First-principles data

Compound & Space group & System & Theory & Result \\
\hline
orthorhombic copper germanium selenide & - & -0.5% equibiaxial strain in (001) & r2SCAN & maximum first-shell Ge–neighbour separation r$_{max}$ 2.502 Å; ε$_⊥$ (normal to the (001) plane) 0.609 % \\
Si$_2$CGe & Cm & -2.4% [100] uniaxial strain & PBEsol & maximum first-shell Ge–neighbour separation r$_{max}$ 2.384 Å; mean strain normal to the load axis 0.661 % \\
ordered TiSi$_{0.5}$Ge$_{0.5}$ & Pmmm & - & PBE & maximum first-shell Ge–neighbour separation r$_{max}$ 2.926 Å \\
SiGeN2O & Cc & -2% uniaxial strain along [100] & PBE & maximum first-shell Ge–neighbour separation r$_{max}$ 1.845 Å; mean strain normal to the load axis 0.331 % \\
VW$_2$Ge$_3$Si$_3$ & Cm & -3% equibiaxial strain in (001) & PBEsol & maximum first-shell Ge–neighbour separation r$_{max}$ 2.719 Å; ε$_⊥$ (normal to the (001) plane) 1.215 % \\
PdPt5Ge3 & Amm2 & at 4 GPa & PBEsol & maximum first-shell Ge–neighbour separation r$_{max}$ 2.713 Å; volumetric strain -1.825 % \\
SnSi$_2$Ge$_3$ & C222 & -1% equibiaxial strain in (001) & PBEsol & maximum first-shell Ge–neighbour separation r$_{max}$ 2.586 Å; ε$_⊥$ (normal to the (001) plane) 0.820 % \\
Pt2Ni2GeSi3 & Pm & -1.6% biaxial strain in the (001) plane & PBEsol & maximum first-shell Ge–neighbour separation r$_{max}$ 2.780 Å; ε$_⊥$ (normal to the (001) plane) 1.737 % \\
SnSi$_3$C$_2$Ge$_2$ & Pmm2 & +0.75% [010] uniaxial strain & PBEsol & maximum first-shell Ge–neighbour separation r$_{max}$ 2.438 Å; mean strain normal to the load axis -0.224 % \\
ordered PdGe$_{0.5}$Si$_{0.5}$ & P2$_1$ & +1.6% equibiaxial strain in (001) & PBEsol & maximum first-shell Ge–neighbour separation r$_{max}$ 3.336 Å; ε$_⊥$ (normal to the (001) plane) -3.203 % \\
GeSi3O8 & Cmmm & - & PBEsol & maximum first-shell Ge–neighbour separation r$_{max}$ 1.898 Å \\
ordered Sn$_{0.25}$Ge$_{0.75}$S & Pm & -0.5% [100] uniaxial strain & PBEsol & maximum first-shell Ge–neighbour separation r$_{max}$ 3.024 Å; mean strain normal to the load axis 0.131 % \\
Sn$_2$GeSiO$_8$ & Cmmm & +2.4% [001] uniaxial strain & PBEsol & maximum first-shell Ge–neighbour separation r$_{max}$ 1.991 Å; mean strain normal to the load axis -0.784 % \\
GST225 (Ge$_2$Sb$_2$Te$_5$) & Cm & +1% equibiaxial strain in (001) & PBEsol & maximum first-shell Ge–neighbour separation r$_{max}$ 3.180 Å; ε$_⊥$ (normal to the (001) plane) -0.449 % \\
ordered TiSi$_{0.75}$Ge$_{0.25}$ & Fmmm & +2.4% [001] uniaxial strain & r2SCAN & maximum first-shell Ge–neighbour separation r$_{max}$ 2.894 Å; mean strain normal to the load axis -0.639 % \\
Sn2GeSi3N8 & Pm & -1% biaxial strain in the (001) plane & PBEsol & maximum first-shell Ge–neighbour separation r$_{max}$ 1.840 Å; ε$_⊥$ (normal to the (001) plane) 0.768 % \\
CoNi$_3$GeSi$_3$ & Pm & external pressure of 6 GPa & PBEsol & maximum first-shell Ge–neighbour separation r$_{max}$ 2.626 Å; volumetric strain -2.990 % \\
Si$_6$Ge$_3$CSn$_2$ & Cm & -2.25% equibiaxial strain in (001) & r2SCAN & maximum first-shell Ge–neighbour separation r$_{max}$ 2.402 Å; ε$_⊥$ (normal to the (001) plane) 1.565 % \\
Pd$_2$Ni$_2$GeSi$_3$ & Pm & -0.5% equibiaxial strain in (001) & PBEsol & maximum first-shell Ge–neighbour separation r$_{max}$ 2.528 Å; ε$_⊥$ (normal to the (001) plane) 0.551 % \\
GeSi2N4 & Cc & -2.25% biaxial strain in the (001) plane & PBEsol & maximum first-shell Ge–neighbour separation r$_{max}$ 1.827 Å; ε$_⊥$ (normal to the (001) plane) 1.389 % \\
GeSi$_5$ & C2/m & +2.4% equibiaxial strain in (100) & PBEsol & maximum first-shell Ge–neighbour separation r$_{max}$ 2.435 Å; ε$_⊥$ (normal to the (100) plane) -1.716 % \\
CoNiGeSi & Pmm2 & -0.75% uniaxial strain along [100] & PBEsol & maximum first-shell Ge–neighbour separation r$_{max}$ 2.908 Å; mean strain normal to the load axis 0.287 % \\
ordered Sn$_{0.25}$Ge$_{0.75}$O$_2$ & Pmmm & - & PBE & maximum first-shell Ge–neighbour separation r$_{max}$ 2.001 Å \\
Pt5NiGe3Si & Amm2 & -1% uniaxial strain along [100] & PBEsol & maximum first-shell Ge–neighbour separation r$_{max}$ 2.645 Å; mean strain normal to the load axis 0.440 % \\